First-principles data

Calculations on an Ag interstitial in ordered ZnSe0.25S0.75 (P-43m, no. 215) (ordered alloy) with DFT-r2SCAN yield a d_min(Ag–S), q = -1 of 2.50 Å.